Computed values

We ran harmonic transition-state theory on r2SCAN+rVV10//rev-vdW-DF2 on the reaction SiH3N(CH3)2* → SiH2N(CH3)2* + H* on Si-terminated Mo3Si(110) precovered with 5.9 I per nm² (1.35 nm² cell) (remark: the same calculation in rev-vdW-DF2 missed its lab check on clean surfaces' barriers; the layer rearranges into a higher form than its reference, and a lower one may exist; getting through the layer probably has a higher barrier; may be too fast, as any rise to the separated fragments isn't counted) and found that its log10 of the forward rate constant in s⁻¹ (200 °C) is -0.4, its log10 of the forward rate constant in s⁻¹ (300 °C) is 1.2, its log10 of the forward rate constant in s⁻¹ (400 °C) is 2.4 and its log10 of the reaction probability per collision from the gas (300 °C, if the layer doesn't block it) is -11.7.
When Ge in place of one Si atom 5.0 Å below the Si/Ti-terminated TiSi(210) surface (axes b < c < a) is calculated with r2SCAN+rVV10 on rescaled rev-vdW-DF2 geometries (remark: the same calculation in rev-vdW-DF2 missed its lab check on pure metals), the substitution energy (Ge taken from solid Ge, Si returned to solid Si) is 0.35 eV.
We ran CCSD(T)//ωB97X-D3(BJ) on gaseous NiCl2(SMe2) (name: dichloro(dimethyl sulfide)nickel) (remark: not checked against measurements; a ground state's spin is unsure) and found that its adiabatic ionization energy is 9.16 eV.
We ran B3LYP-D4/C-PCM with 12 explicit outer waters on aqueous-phase [Mo(H3SiO4)(OH)3(H2O)] (trigonal bipyramidal, triplet, ligand bound by 1 O, protonated at O ×3; ligand, in any protonation state: silicate) and found that its mean bond length from Mo to the ligand's O is 2.024 Å, its mean bond length from Mo to hydroxide is 1.920 Å, its mean bond length from Mo to water is 2.170 Å, its number of hydrogen bonds donated to the outer waters is 7 and its number of hydrogen bonds accepted from the outer waters is 6.